At the HSE06 level, a neutral O vacancy (VO) in ZnO (zinc(II) oxide) (F-43m) shows a vacancy-induced Δμ_tot of 0.00 μB.
According to r²SCAN+rVV10, RhTa3S6 (P6322) has a formation enthalpy of -1.17 eV atom⁻¹.
At the r2SCAN level, GdMgNi4 (F-43m) shows a theoretical energy band gap of 0.00 eV.
At the r2SCAN level, InNb3O9 (Cc) shows a density ρ of 5.57 g/cm^3, a formation energy with respect to competing phases of 33 meV per atom and a cohesion energy of 6.32 eV atom⁻¹.
According to r²SCAN+rVV10, LiMgPdGa (110) (F-43m) has a work function Φ of 3.72 eV.
At the r2SCAN level, orthorhombic perovskite praseodymium indate (remark: 4f moments left out) shows a net magnetization of 0.00 μB/atom.
At the RPBE level, CoSn (0001) (P6/mmm) shows a ΔE_CO* (RPBE) of -2.13 eV, a ΔE_COOH* (RPBE) of -0.75 eV and an E_ads(CO) − E_ads(COOH) (RPBE) of -1.38 eV.
At the the study of adsorption in the RPA (on RPBE's orbitals and r²SCAN+rVV10's structures) level, ErBiTe3 (11-20) (R3m) (sites: 1) shows an adsorption energy of CO in the random phase approximation of -0.51 eV.
At the r2SCAN level, Y4ZnSi3 (Pmm2) shows a cell volume per atom of 22.3 A^3/atom.
According to r²SCAN+rVV10, Mg5Se4S (Immm) has a degree of elongation of the equilibrium particle shape of 1, a flatness of the minimum-surface-energy crystal shape of 1, a fraction of the Wulff shape covered by the predominant {hkl} family of 67 %, a weighted surface energy of the Wulff shape of 0.528 J/m², a formation energy E_f of 5 nm NPs of -1.414 eV atom⁻¹ and a sphericity Ψ of the equilibrium particle shape of 0.81.
According to r2SCAN, BiAuO2 (P21/m) has a r2SCAN electronic dielectric constant of 6.70.
According to r²SCAN+U (on a learned potential's structures, which DFT didn't relax again where its forces were small, with any size correction from that potential's own relaxations), ZnV2O4 (I41/a) (remark: here with no correction for the supercell's size) has an activation barrier for oxygen vacancy migration in three dimensions of 1.22 eV.